Ba2ZrMoO6 in Fm-3m, [111] axis strained uniaxially by -3.6% by PW91 (remark: doubtful) => largest local spin magnetic moment μ_spin 0.418 μ_B
Ta4WMo3N8 in C2/m, biaxial ε∥ = +1.5%, (010) plane by r2SCAN => density of states within about 0.4 eV of the Fermi energy 0.408 states/eV per atom, elastic strain energy 9.889 meV atom⁻¹, average in-plane stress (σxx + σyy)/2 (tensile > 0) 9.870 GPa
Ba3ZrSn2O9 in Cmmm by PBE => me* 0.29 m₀
Ta4C5 in I4/m, biaxial ε∥ = +1%, (001) plane by PBE => unit-cell parameter a 7.121 Å, c-axis lattice parameter 4.375 Å, ρ 11.74 g/cm3, average nearest-neighbour interatomic distance 2.178 Å, shortest C–neighbor distance in the first coordination shell 2.174 Å, maximum distance from C to its first-shell neighbors 2.327 Å
Mg5ZnO6 in P2/m, [001] axis strained uniaxially by -3.6% by rigid-ion Morse (force field) => volume per atom 9.3 A^3/atom
W5Ge3Si7 in Fmm2 by MACE-MPA-0 (machine-learned potential) (remark: without LO-TO splitting) => highest Γ-point phonon frequency 372 cm^-1
ordered ZnSe0.5Te0.5 in P3m1 by PBEsol+D3 => Debye characteristic temperature from elastic data 241.1 K
LuAlHfO5 in Amm2 by r2SCAN => volume per atom 13.0 A^3/atom
zinc-blende Si0.5Ge0.5 by revPBE (remark: doubtful: it includes the strain energy of another functional's geometry) => ΔE relative to Imm2 9.51 meV atom⁻¹
Ce2SrPbO6 in R3, biaxial ε∥ = -3%, (11-20) plane by PBEsol => harmonic average of the effective mass of holes over crystal directions 2.844 m₀, elastic strain energy 13.61 meV atom⁻¹, average in-plane stress (σxx + σyy)/2 (tensile > 0) -4.412 GPa
FePdSi4 in R-3m, -1.5% biaxial strain in the (0001) plane by PET-OMAD-S (machine-learned potential) => elastic strain energy 3.711 meV atom⁻¹, average in-plane stress (σxx + σyy)/2 (tensile > 0) -3.058 GPa
Ti2Si2MoC5 in R3m by PET-MAD-S 1.6 (machine-learned potential) => bulk modulus 191 GPa
ScY2Zn8In in Pmm2 by PET-MAD-S 1.6 (machine-learned potential) => lowest zone-center optical phonon frequency (negative if imaginary) 10.93 cm^-1
ordered In0.2Ga0.8As in I-4 by PBE (remark: doubtful: it includes the strain energy of another functional's geometry) => heat of formation -0.31 eV per atom
Sr2ScTaO6 in P4/mmm, [110], [001] shear strain component = +3.6% by PBEsol (remark: doubtful) => harmonic average of the effective mass of holes over crystal directions 1.450 m₀
cassiterite (SnO2), biaxial ε∥ = -2%, (110) plane by r2SCAN+SOC => elastic strain energy 17.65 meV atom⁻¹, average in-plane stress (σxx + σyy)/2 (tensile > 0) -12.21 GPa